DFT results

Formula & Case & Theory & Remark & Result \\
\hline
SiMeCl3 adsorbed on bare monoclinic HfO2(-111) & coverage 0.76 per nm², reacted: split into SiCH3Cl2 (on Hf and O) and Cl (on Hf), 1 Si-Cl bond opened & rev-vdW-DF2//r2SCAN+rVV10 & not checked against measurements; other products may be lower & ΔE_ads, reactive, from the gas phase (exothermic < 0) -2.54 eV \\
α-cristobalite SiO2(101) with 4.9 NH2 per nm² & etch step (*O)3SiF + HF(g) + H2O(g) → (*O)2SiF2 + *OH + H2O(g) (HF breaking the Si-O back bond, with H2O as the proton's relay), periodic slab with a lateral area of 1.63 nm² & HSE06-D3(BJ)//r2SCAN+rVV10 with a ωB97M-V cluster correction & r2SCAN+rVV10 missed its lab check on barriers; the surface is metastable, as it has a lower form & relative TS energy (separated reactants = 0) 0.21 eV; energy barrier for the back reaction from the adsorbed product complex 0.55 eV \\